DFT results

Si on Zn's site near the interface of amorphous Al2O3 on ZnO(11-20), 2.4 Å from interface 1 on the ZnO side / DFT-HSE06 (remark: one site in one model; shallow levels aren't counted) / lowest-energy charge state over the entire ZnO bandgap 2 e